First-principles data

r2SCAN+D3(BJ) predicts that 3R-WS$_{2}$ (under +3% shear between [1$\bar{1}$00] and [11$\bar{2}$0]) (remark: doubtful) has an electron band mass of 0.58 m_0.
rVV10 predicts that C9H8BrNO2 (P-1) (remark: doubtful) has an electron band mass of 4.03 m_0.
GLLB-SC predicts that monoclinic ordered BeBr$_{1.5}$I$_{0.5}$ (Cm) (remark: doubtful) has an electron band mass of 0.91 m_0.
MS2 gives boron subarsenide (B$_{6}$As) (under +1.5% shear between [0001] and [11$\bar{2}$0]) an electron band mass of 0.33 m_0.
BLYP predicts that LaYO2Te (I4mm) (-2.4% biaxial strain in the (001) plane) has an electron band mass of 5.11 m_0.
GLLB-SC predicts that orthorhombic Mo1 O8 Ta2 (Cmm2) (at 5 GPa) (remark: doubtful) has an electron band mass of 0.73 m_0.
HSE06 predicts that Rb2CdGeSe4 (I-4) (+3% shear strain between [100] and [001]) has an electron band mass of 0.31 m_0.
r2SCAN gives trigonal Mg1 Pb1 S3 Sn1 (P3m1) an electron band mass of 0.31 m_0.